Simulation summary

Formula, Symmetry, System, Method, Remark, Result, measured
Al2CuS3I, "Cm, monoclinic", uniaxial strain ε = +4.5% along [100], vdW-DF-C09, -, calculated smallest direct gap 1.701 eV, -
MgLi2SiS4, "I-4, tetragonal", under biaxial strain of -1% in the (001) plane, HSE06, -, "calculated smallest direct gap 4.767 eV; energy relative to the unstrained cell 0.582 meV/atom; mean in-plane stress, positive in tension -0.443 GPa", -
SrCF, "C2/m, monoclinic", under biaxial strain of -4.5% in the (001) plane, GW (G₀W₀@HSE06), -, calculated smallest direct gap 6.959 eV, -
chalcopyrite CuGaTe2, I-42d, -, CAM-B3LYP, -, calculated smallest direct gap 3.567 eV, "band gap 1.24 eV (300 K, p-type)"
CdAu2SiS2Se2, "Fmm2, orthorhombic", -, HSE06, -, calculated smallest direct gap 0.886 eV, -
SnBi4S4, "C2/m, monoclinic", -, r2SCAN, doubtful: the gap is so narrow that the bands may be crossed or inverted, calculated smallest direct gap 0.132 eV, -
CaCsP, "P4/nmm, tetragonal", -, LDA (VWN), -, calculated smallest direct gap 1.708 eV, -
C2H4S2, "Pna21, orthorhombic", pressurized to 3 GPa, rVV10, -, calculated smallest direct gap 1.940 eV, -